r2SCAN0 predicts that Li4BaN2 (I41/amd) has a calculated bandgap energy of 2.52 eV.
r2SCAN-L gives WTa2Al (P42/mmc) a calculated bandgap energy of 0.00 eV.
r²SCAN gives Cu2CdTiS2Se2 (Fmm2) (remark: doubtful) a hole effective mass mh* harmonically averaged over directions of 0.974 m₀.
GGA-PBEsol gives MoCu4 (I4/m) (at the lattice parameters of MoNi4) a calculated bandgap energy of 0.00 eV.
GGA-PBEsol predicts that Ba2SrSc (Pmmm) has a bulk elastic modulus of 15 GPa.
optPBE-vdW gives MgZn5S4Se2 (P3m1) an atomic volume of 22.0 A^3/atom.
PBEsol+SOC predicts that YTa2Si2C (P4/mmm) has a density of states within about 0.2 eV of the Fermi energy of 0.464 states/eV per atom.
r2SCAN+SOC gives WMoGe4 (C2/m) a density of states within about 0.2 eV of the Fermi energy of 0.185 states/eV per atom.
SG4 gives Hf2ZrRh (P4/mmm) (+1.6% uniaxial strain along [110]) a density of states within about 0.2 eV of the Fermi energy of 0.910 states/eV per atom, a Fermi-surface average of vF of 3.510 10⁵ m/s, an E_strained − E_unstrained of 2.068 meV/atom and a uniaxial stress (+ tensile, − compressive) of 2.159 GPa.
r2SCAN+rVV10 predicts that Pt3S4TeSe (Cm) (remark: doubtful: the gap is so narrow that the bands may be inverted) has a me* of 0.31 m₀.
r²SCAN gives GaAl4As4Sb (Imm2) a formation energy of -0.50 eV/atom.
MACE-MPA-0 (machine-learned potential) gives Sr5CdO6 (C2/m) (remark: without LO-TO splitting) a highest optical phonon frequency at Γ of 411 cm-1.
r²SCAN predicts that GaAl2As2Sb (Pm) has an atomic volume of 24.8 A^3/atom.
HSE gives Cu2HgPbS2Se2 (Fmm2) a formation energy of -0.28 eV/atom.
SOGGA11-X predicts that CsAlSi (P-6m2) has a calculated smallest direct gap of 2.268 eV.
r2SCAN+D4 gives InGa4P3As2 (Imm2) (at the lattice parameters of InAl4P3As2) a calculated smallest direct gap of 1.415 eV.